{"formula": "free-standing (011) slab of polar orthorhombic (Pca21) ZrO₂ with 8 cation layers", "case": "polar axis c, 1×2 cell, with 1 × (F⁻ added on the positive face and O replaced by F on the negative face) per 76 Å² cell", "xc": "one-shot HSE06 on r2SCAN+rVV10 orbitals and geometries", "remark": "this method missed its lab check; it may have no barrier to the lower form; only metastable; the k-mesh can miss a band edge", "bulk-based ionization potential (IP) of the positive polar face [eV]": 8.35, "ionization energy from the bulk VBM at the negative polar surface [eV]": 8.16}
{"formula": "unsupported (100) nanosheet of 4 cation layers taken from the Pbcn polymorph of SnO₂ (isostructural with α-PbO₂)", "case": "indexed on a 4.7 × 5.7 × 5.2 Å cell, bare", "xc": "one-shot HSE06 on r2SCAN+rVV10 orbitals and geometries", "remark": "this method missed its lab check; the k-mesh can miss a band edge", "ionisation potential from the bulk valence band maximum averaged over the two faces [eV]": 9.80}
{"formula": "free-standing (001) slab of polar orthorhombic (Pca21) HfO₂ with 8 cation layers", "case": "polar axis c, 1×2 cell, with 1 × (O²⁻ added on the positive face and O²⁻ taken off on the negative face) per 52 Å² cell", "xc": "one-shot HSE06 on r2SCAN+rVV10 orbitals and geometries", "remark": "this method missed its lab check; the k-mesh can miss a band edge", "bulk-based ionization potential (IP) of the positive polar face [eV]": 8.43, "ionization energy from the bulk VBM at the negative polar surface [eV]": 8.43}
{"formula": "freestanding Hf₀.₅Zr₀.₅O₂ membrane with (011) faces and 5 cation layers, derived from the centrosymmetric Pbcn polymorph", "case": "indexed on a 4.9 × 5.7 × 5.2 Å cell, Hf and Zr in alternate planes, bare", "xc": "HSE06 on r2SCAN+rVV10 geometries", "remark": "this method missed its lab check; it may have no barrier to the lower form; only metastable; the k-mesh can miss a band edge", "E_vac − E_VBM(bulk) on the side with the higher vacuum level [eV]": 7.66, "E_vac − E_VBM(bulk) on the side with the lower vacuum level [eV]": 7.37}
{"formula": "a free-standing (100) film of 6 cation layers cut from θ (C2/m) Al2O3", "case": "indexed on a 11.8 × 2.9 × 5.6 Å cell, 2×1 cell, with 1 H2O taken up on each face per 33 Å² cell", "xc": "r2SCAN+rVV10", "remark": "not checked against measurements; sensitive to the arrangement of H; the k-mesh can miss a band edge", "energy from the valence band maximum to the vacuum level (average of both surfaces) [eV]": 5.84, "χ (mean of both faces) [eV]": 1.17, "calculated VBM–CBM gap (counting any surface states) [eV]": 4.67}
{"formula": "(10-10)-cut slab of B4 (wurtzite, P63mc) GaN with 6 cationic layers and vacuum on both sides", "case": "at -2% biaxial strain, bare", "xc": "r2SCAN+rVV10", "remark": "the same calculation in HSE06 missed its lab check; the k-mesh can miss a band edge", "ionisation potential from the bulk valence band maximum averaged over the two faces [eV]": 6.01}
{"formula": "9-cation-layer CeO₂(110) slab (fluorite, Fm-3m) in vacuum", "case": "bare", "xc": "r2SCAN+rVV10", "remark": "not checked against measurements; the k-mesh can miss a band edge", "energy from the valence band maximum to the vacuum level (average of both surfaces) [eV]": 5.09, "χ (mean of both faces) [eV]": 3.32, "calculated VBM–CBM gap (counting any surface states) [eV]": 1.77}
{"formula": "unsupported (001) nanosheet of 3 cation layers taken from the Pbcn polymorph of GeO₂ (isostructural with α-PbO₂)", "case": "indexed on a 4.3 × 5.3 × 4.8 Å cell, bare", "xc": "one-shot HSE06 on r2SCAN+rVV10 orbitals and geometries", "remark": "this method missed its lab check; it may have no barrier to the lower form; only metastable; the k-mesh can miss a band edge", "ionisation potential from the bulk valence band maximum averaged over the two faces [eV]": 8.77}
{"formula": "isolated TiO₂(001) slab of 6 cation layers cleaved from bulk anatase (I41/amd)", "case": "in-plane lattice relaxed, with areas as cut, bare", "xc": "HSE06 on r2SCAN+rVV10 geometries", "remark": "not checked against measurements; the k-mesh can miss a band edge", "energy from the valence band maximum to the vacuum level (average of both surfaces) [eV]": 8.32, "χ (mean of both faces) [eV]": 4.22, "calculated VBM–CBM gap (counting any surface states) [eV]": 4.10}
{"formula": "a free-standing (100) film of 2 cation layers cut from β (C2/m) Ga2O3", "case": "indexed on a 12.2 × 3.0 × 5.8 Å cell, bare", "xc": "r2SCAN+rVV10", "remark": "not checked against measurements; the k-mesh can miss a band edge", "energy from the valence band maximum to the vacuum level (average of both surfaces) [eV]": 7.36, "χ (mean of both faces) [eV]": 4.50, "calculated VBM–CBM gap (counting any surface states) [eV]": 2.86}